First-principles data

According to AM05, Hg substituting for Ga (site 2 of 3) in Ga3Al5As7Sb (space group Cm) (1 in 6) has a calculated widest gap near the Fermi level of 0.571 eV and a calculated gap between filled and empty levels of 0.000 eV.

At the HSE06 level, Zr substituting for Cd in zinc-blende CdS (space group F-43m) (1 in 16) (remark: doubtful: the moment doesn't fit the electron count, so bands are partly filled on this k-mesh) shows a calculated widest gap near the Fermi level of 2.241 eV, a calculated gap between filled and empty levels of 0.000 eV, a net spin moment of the cell of 1.75 μB and a largest spin moment on one atom of 1.019 μB. Measurements on undoped CdS (sphalerite, F-43m) find a band gap of 2.42 eV (298 K).